Simulation summary

Calculations on HgCdPb3 (space group I4mm) with linear response in PBEsol yield an electron-phonon coupling λ of 1.16. With HSE06, on the structure from r²SCAN+rVV10, we obtain for Sn2InCl5 (space group P21/c) an electronic permittivity in HSE06 of 4.74. With hybrid DFT (HSE06), we obtain for Au4O5S (space group P-4) a theoretical least direct gap of 3.35 eV. Calculations on BaTa2O6 (space group P-31m) with DFT (r2SCAN) yield a magnetic moment of 0.0 μB per atom. Calculations on AlRhO3 (space group R-3) with DFT (r2SCAN) yield an electronic permittivity of 5.85, a lowest optical vibration at Γ of 242 cm⁻¹, a highest vibration at Γ, with the longitudinal shift of 742 cm⁻¹ and a mean frequency of the polar vibrations of 462 cm⁻¹. Calculations on ordered Mg0.5Zn0.5As2 (space group F222) with hybrid DFT (HSE06) yield a formation energy of -0.3 eV per atom. Calculations on SnK2GeH6 (space group Pm) (gap: G0W0, wavelength: 1550, thickness: 500) with an independent-particle absorption spectrum (r²SCAN+rVV10, shifted to G0W0's gap) yield a theoretical height of the onset of absorption above the band gap of 0.16 eV, a spread of the onset of absorption between polarisations of 0.14 eV, an absorption coefficient at 1550 nm of 0.00 per μm, a limiting solar efficiency of a film 500 nm thick of 0.0 %, a refractive index at 1550 nm of 1.94 and a birefringence at 1550 nm of 0.070. With DFT (r2SCAN), we obtain for FeAsS (space group P21212) a formation energy of -0.3 eV per atom. Calculations on rock-salt ScN (space group Fm-3m) with DFT (r2SCAN) yield a magnetic moment of 0.0 μB per atom. Calculations on Ga2Cu2Te3S (space group Fmm2) with hybrid DFT (HSE06) yield a theoretical least direct gap of 0.84 eV. With DFT (r2SCAN), we obtain for MnTbN2 (space group P4/mmm) (remark: 4f moments left out) a magnetic moment of 0.0 μB per atom. With hybrid DFT (HSE06), we obtain for LiCa2C3H (space group P4/mbm) a theoretical least direct gap of 2.35 eV.